First-principles data

r2SCAN ΔSCF predicts that V_N in wurtzite AlN (P6₃mc, #186) (charge +1, atom: Al with 3 N at 1.87 to 1.88 Å, 1.9 Å from the defect) (remark: such values missed their lab check, which had only other elements) has an Al 2p core-level binding energy shift from the defect-free crystal of 0.70 eV, an initial-state component of the aluminum 2p XPS chemical shift, referenced to the defect-free host of 1.10 eV and a final-state contribution to the Al 2p core-level shift relative to the perfect crystal of -0.40 eV. r2SCAN ΔSCF on HSE06 geometries predicts that an Al atom (bonded to 5 O at 1.79 to 2.04 Å; 1.7 Å from the defect's centre; 2.0 Å into the amorphous Al2O3 from the interface) at an O vacancy (charge +2; 0.3 Å into the amorphous Al2O3 from the interface) in a stack of amorphous ZrO2 on amorphous Al2O3 (remark: atoms' shifts narrowly missed their lab check; one small model of the interface; includes a wider rearrangement of the stack; atoms move off their sites; the defect has rebonded away from its first site; the frozen core made Al's shifts 12% off in test molecules; not converged with the cell's size) has an Al 2p chemical shift relative to the same atom in the absence of the defect of 0.35 eV. PBEsol ΔSCF on HSE06 geometries gives an Al atom (bonded to 4 O at 1.72 to 2.02 Å; 1.8 Å from the defect's centre; 1.6 Å into the amorphous Al2O3 from the interface) at an O vacancy (charge 0; 1.9 Å into the amorphous Al2O3 from the interface) in a stack of amorphous HfO2 on amorphous Al2O3 (remark: atoms' shifts narrowly missed their lab check; one small model of the interface; the frozen core made Al's shifts 12% off in test molecules) an Al 2p chemical shift relative to the same atom in the absence of the defect of -0.66 eV, an Al 2p core-level shift in the initial-state approximation, with respect to the same atom in the absence of the defect of -0.23 eV and a final-state relaxation contribution to the Al 2p BE shift vs. the same atom with no defect of -0.43 eV. r2SCAN ΔSCF on HSE06 geometries predicts that an Al atom (bonded to 4 O at 1.73 to 1.80 Å; 2.5 Å from the defect's centre; 4.2 Å into the amorphous Al2O3 from the interface at the N face (000-1) of Al0.25Ga0.75N) at an O vacancy (charge +2; 3.2 Å into the amorphous Al2O3 from the interface at the N face (000-1) of Al0.25Ga0.75N) in a stack of Al2O3 on Al0.25Ga0.75N(0001) (remark: atoms' shifts narrowly missed their lab check; one small model of the interface; the glass has partly ordered; includes a wider rearrangement of the stack; atoms move off their sites; the frozen core made Al's shifts 12% off in test molecules; includes this model's interface dipole) has a ΔBE(Al 2p) vs. the interior average of defect-free Al₀.₂₅Ga₀.₇₅N of 2.03 eV. HSE06 ΔSCF gives an Al atom (bonded to 4 O at 1.75 to 1.80 Å; 3.2 Å from the defect's centre; 0.4 Å into the amorphous Al2O3 from the interface) at interstitial H (charge +1; 2.2 Å into the amorphous InGaZnO4 from the interface) in a stack of amorphous InGaZnO₄ capped with amorphous Al₂O₃ (remark: atoms' shifts narrowly missed their lab check; one small model of the interface; includes a wider rearrangement of the stack; the frozen core made Al's shifts 12% off in test molecules) an Al 2p chemical shift relative to the same atom in the absence of the defect of 0.55 eV. r2SCAN ΔSCF gives interstitial Al in alpha-Al2O3 (R-3c) (charge +3, atom: Al with 6 O at 1.85 Å and 2 Al at 2.31 Å, part of the defect) (remark: such values missed their lab check, which had only other elements) an Al 2p core-level binding energy shift from the defect-free crystal of 1.43 eV, an initial-state component of the aluminum 2p XPS chemical shift, referenced to the defect-free host of 1.59 eV and a final-state contribution to the Al 2p core-level shift relative to the perfect crystal of -0.16 eV. r2SCAN ΔSCF on HSE06 geometries predicts that an Al atom (bonded to 5 O at 1.75 to 1.96 Å; 5.5 Å into the amorphous Al2O3 from the interface) in a stack of Al2O3 on Ga-terminated GaAs(001) (remark: atoms' shifts narrowly missed their lab check; one small model of the interface; the frozen core made Al's shifts 12% off in test molecules) has an Al 2p XPS peak shift towards higher binding energy from the average position inside the amorphous Al₂O₃ of -0.48 eV. PBEsol ΔSCF on HSE06 geometries gives an Al atom (bonded to 5 O at 1.78 to 1.95 Å; 5.3 Å into the amorphous Al2O3 from the interface) in a stack of Al₂O₃ layer on the (110) surface of In₀.₅Ga₀.₅As (remark: atoms' shifts narrowly missed their lab check; one small model of the interface; the alloy is an ordered stand-in; the frozen core made Al's shifts 12% off in test molecules) an Al 2p XPS peak shift towards higher binding energy from the average position inside the amorphous Al₂O₃ of 0.13 eV, an Al 2p XPS shift (initial-state part, referenced to the average peak position inside the amorphous Al₂O₃ film) of 0.14 eV and a screening contribution to the Al 2p binding energy shift relative to the average in the amorphous Al₂O₃ interior of -0.01 eV. r2SCAN ΔSCF gives an Al atom (bonded to 5 O at 1.82 to 2.02 Å; 4.6 Å into the amorphous Al2O3 from the electrode's outer plane) in a stack of W(110)–amorphous Al₂O₃–W(110) junction with O added at an areal density of 6.2 nm⁻² (remark: atoms' shifts narrowly missed their lab check; one small model of the interface; the stack has a lower, rebuilt form; the shift's zero is unsure by a few tenths of an eV; the frozen core made Al's shifts 12% off in test molecules) an EB − ⟨EB⟩ for Al 2p (average taken in amorphous Al₂O₃, 3–5.5 Å from the metal) of 0.56 eV. r2SCAN ΔSCF on HSE06 geometries gives an Al atom (bonded to 4 O at 1.75 to 1.82 Å; 6.2 Å into the amorphous Al2O3 from the interface) in a stack of Al2O3 on In-terminated InP(001) (remark: atoms' shifts narrowly missed their lab check; one small model of the interface; the frozen core made Al's shifts 12% off in test molecules) an Al 2p XPS peak shift towards higher binding energy from the average position inside the amorphous Al₂O₃ of 0.18 eV. r2SCAN ΔSCF on HSE06 geometries predicts that an Al atom (bonded to 1 H at 1.68 Å and 4 O at 1.79 to 1.96 Å; bonded to the added H; 1.6 Å into the amorphous Al2O3 from the interface) at interstitial H (charge -1; 2.2 Å into the amorphous Al2O3 from the interface) in a stack of amorphous SiO₂ capped with amorphous Al₂O₃ (remark: atoms' shifts narrowly missed their lab check; one small model of the interface; includes a wider rearrangement of the stack; the frozen core made Al's shifts 12% off in test molecules) has an Al 2p chemical shift relative to the same atom in the absence of the defect of -0.79 eV. r2SCAN ΔSCF on HSE06 geometries gives an Al atom (bonded to 4 O at 1.73 to 1.81 Å; 1.8 Å from the defect's centre; 1.5 Å into the amorphous Al2O3 from the interface at the Ga face (0001) of GaN) at an O vacancy (charge +2; 2.7 Å into the amorphous Al2O3 from the interface at the Ga face (0001) of GaN) in a stack of Al₂O₃ layer on the (0001) surface of GaN (remark: atoms' shifts narrowly missed their lab check; one small model of the interface; the glass has partly ordered; includes a wider rearrangement of the stack; atoms move off their sites; the frozen core made Al's shifts 12% off in test molecules) an Al 2p chemical shift relative to the same atom in the absence of the defect of 0.25 eV. PBEsol ΔSCF on r2SCAN geometries predicts that Al_Zn-N_O in InGaZnO₄ (P2/m, #10) (Ga and Zn ordered in rows, charge 0, on the O site with 2 Ga at 1.89 to 1.90 Å and 2 Zn at 1.99 to 2.34 Å, atom: Al with 4 O at 1.82 to 1.93 Å and 1 N at 1.99 Å, part of the defect) (remark: such values missed their lab check, which had only other elements) has an Al 2p binding energy minus that of aluminum substituting for gallium in charge state 0 of -0.20 eV. r2SCAN ΔSCF predicts that an Al atom (bonded to 8 Ti at 2.69 to 2.86 Å and 1 Hf at 3.00 Å; in the electrode's outer plane) in a stack of monoclinic HfO2(001) between Ti3AlC(001) electrodes (remark: atoms' shifts narrowly missed their lab check; one small model of the interface; the stack's own moments are left out; the frozen core made Al's shifts 12% off in test molecules) has a relative Al 2p binding energy (mean line inside the electrode set to zero) of -0.52 eV. HSE06 ΔSCF predicts that an Al atom (bonded to 4 O at 1.70 to 1.79 Å; 5.5 Å into the amorphous Al2O3 from the interface) in a stack of amorphous InGaZn₄O₇ capped with amorphous Al₂O₃ (remark: atoms' shifts narrowly missed their lab check; one small model of the interface; the frozen core made Al's shifts 12% off in test molecules) has an Al 2p XPS peak shift towards higher binding energy from the average position inside the amorphous Al₂O₃ of -0.40 eV. r2SCAN ΔSCF gives an Al atom (bonded to 4 O at 1.81 to 1.99 Å and 1 N at 1.93 Å; 2.0 Å into the amorphous Al2O3 from the electrode's outer plane) in a stack of amorphous Al2O3 between TiN(001) electrodes (remark: atoms' shifts narrowly missed their lab check; one small model of the interface; the stack has a lower, rebuilt form; the shift's zero is unsure by a few tenths of an eV; the frozen core made Al's shifts 12% off in test molecules) an EB − ⟨EB⟩ for Al 2p (average taken in amorphous Al₂O₃, 3–5.5 Å from the metal) of -0.76 eV.